Calculated properties

formula & system & method & remark & result \\
\hline
hydrogenated amorphous SiC with 42 atomic percent hydrogen (simulated as Si$_{40}$C$_{44}$H$_{60}$) & reaction Si-Si + NH3 → Si-NH2 + H-Si of one molecule with one Si-Si bond, at one 2.47 Å bond picked for a low transition state, with the attacked Si bonded to 3 C and 1 Si, and the leaving Si to 3 C and 1 Si at angles of 101°, 110° and 119° to the bond, in the product & r2SCAN+rVV10 & the glass is a bond-switching model & distance from the attacked Si to the leaving Si 3.58 Å; distance from the attacked Si to the molecule's N 1.71 Å; distance from the molecule's N to the transferred H 2.15 Å; distance from the leaving Si to the transferred H 1.47 Å \\
chlorine substituting for silicon at the Σ5 (210)[001] symmetric tilt grain boundary in fluorite NiSi$_2$ & 1 solute atom per 1.30 nm² & PBEsol & not checked against measurements & segregation energy from a substitutional site in bulk NiSi2 (negative if bound) (most stable site) -1.62 eV \\
wurtzite-phase Al$_{0.75}$Y$_{0.25}$N(0001) layer between two copper (111) contacts held at the same potential & 8 cation planes thick, ordered alloy with zigzag chains of the rarer cation, fcc Cu strained to fit the film, abrupt single-domain model, at the interface that the polarization points away from & r2SCAN+rVV10 & not checked against measurements & areal density of contacts from the film's Y to the electrode's Cu 10.7 per nm²; shortest length of contacts from the film's Y to the electrode's Cu 2.86 Å; mean length of contacts from the film's Y to the electrode's Cu 3.13 Å \\
baddeleyite-type HfO$_2$ & substitutional Ru impurity at the Hf site, total magnetization (μB): 2 for q = 0, 1 for q = -1 & HSE06 & such energies were too low in their lab check & vertical emission energy if radiative (electron capture at charge 0) 2.10 eV; vertical photoionization energy (electron release from charge -1) 3.80 eV \\
TS of the silylation IrCl(CO)$_3$(g) + SiH$_4$(g) → Ir(SiH$_3$)(CO)$_3$(g) + HCl(g) & spin multiplicity 1, reaction step 2/2 & ωB97X-D3(BJ) & - & H-Cl distance (bond that the reaction forms) 1.48 Å; H-Cl Mayer bond order (bond that the reaction forms) 0.58 \\
amorphous mixed oxide of indium, gallium and zinc in the atomic proportions 3:1:2 & O atom (neighbours Zn at 1.85 Å (which has 4 O), In at 2.05 Å (4 O), In at 2.14 Å (6 O); 3.28 Å from the defect) at an O vacancy holding one H (charge +1; as H on metal; the missing O was bonded to 2 In and 1 Ga; nearest metals In at 2.0 Å, In at 2.4 Å, Ga at 2.4 Å, Ga at 3.2 Å and Zn at 3.5 Å) & HSE06 ΔSCF on r2SCAN geometries & not checked against measurements; a learned potential made the glass; without the cell's charged background, about 0.2 eV higher per unit of positive charge & core-level O 1s binding-energy shift (relative to its element's mean in the defect-free film) -0.47 eV \\
reaction of HCl with Si(OH)$_2$(GeH$_3$)$_2$ in water to give SiCl(OH)$_2$(GeH$_3$) and GeH$_4$ & 1 molar in pure water, molecules treated as undissociated, explicit solvent omitted & r2SCAN-D4/SMD//B3LYP-D4 & checked against only a few measurements & Gibbs energy of reaction at 25 °C -102.8 kJ/mol \\
trigonal YOF & substitutional H impurity at the O site & r2SCAN with HSE06 band edges & the carriers may be the host's own; such peaks were too low in GaN; this method missed its lab check on levels & emission peak if radiative (hole capture at charge -1) 4.00 eV \\
V_O + 2H near the interface of a-Al$_2$O$_3$ on bixbyite In$_2$O$_3$(001) & z = 1.2 Å into amorphous Al$_2$O$_3$, with z = 0 at interface 1 & r²SCAN & one site in one model; a lower structure may be missing; not checked against measurements & binding energy (positive if bound) relative to 2 free H atoms (charge +2 before and after) 4.78 eV \\
substitutional nitrogen impurity (N_O) in amorphous In-Ga-Zn-O of composition In:Ga:Zn = 2:3:1 & on a threefold O site with Ga (1.84, 1.87 Å) and In (2.07 Å) neighbors in the defect-free host, Fermi energy at the conduction band edge, with respect to ½N$_2$ and ½O$_2$ & HISS & a learned potential made the glass; not checked against measurements, and a related check on crystals missed; a single hole may be bound too weakly; one site in one model & formation energy (charge 0) 4.63 eV \\
wurtzite Zn0.67Mg0.33O with Y on 12.5% of the cation sites and compensating vacancies on 6.25% of the cation sites & stress-free, one quasi-random Zn23Mg16Y6O48 cell, single domain & HSE06 & the same calculation in r2SCAN+rVV10 missed its lab check; uncertain, as one strain is very soft & piezoelectric constant d33 22.7 pm/V; piezoelectric constant d31 -9.1 pm/V; piezoelectric constant d15 -9.9 pm/V \\
BBB* ⟶ B2* + B* at the Si-terminated (011) facet of PtSi (lattice constants b < a < c) & - & rev-vdW-DF2 & not checked against measurements & reaction energy (each species adsorbed separately) 1.00 eV \\